PBE gives Zr3Co2Ge3 (Cmcm) a heat of formation of -0.71 eV atom⁻¹. PET-OMAD-S (machine-learned potential) gives Mg2SbS2 (P6_3/mmc, No. 194) (remark: doubtful: it includes the strain energy of another functional's geometry) a heat of formation of -0.53 eV atom⁻¹. MACE-MPA-0 (machine-learned potential) gives ZrCl (R-3m) (remark: doubtful: it includes the strain energy of another functional's geometry) a heat of formation of -1.37 eV atom⁻¹. As measured, it has a formation enthalpy of -63 kcal/mol (single crystal, 298.15 K). RPBE gives Hf2ZrTiO8 (Pmm2, No. 25) (remark: doubtful: it includes the strain energy of another functional's geometry) a heat of formation of -3.03 eV atom⁻¹. PBE predicts that Sn2GeSeTe2 (P-3m1) has a heat of formation of -0.26 eV atom⁻¹. PBE predicts that CaCoGe2 (Immm) has a heat of formation of -0.42 eV atom⁻¹. LDA gives CrMnTe2 (Pnnm, No. 58) a heat of formation of 0.13 eV atom⁻¹. PBE predicts that TiVO4 (I-4m2, No. 119) has a heat of formation of -2.66 eV atom⁻¹. PBEsol gives Cu3Sn2Sb2 (Cm, No. 8) a heat of formation of 0.02 eV atom⁻¹. LDA gives WTaS4 (P-3m1, No. 164) a heat of formation of -1.21 eV atom⁻¹. PBE gives FeCuSi2 (Pmn2_1, No. 31) (remark: doubtful: it includes the strain energy of another functional's geometry) a heat of formation of -0.17 eV atom⁻¹. PBE+D3(BJ) predicts that BeGeAs2 (P3m1) (remark: doubtful: it includes the strain energy of another functional's geometry) has a heat of formation of -0.07 eV atom⁻¹.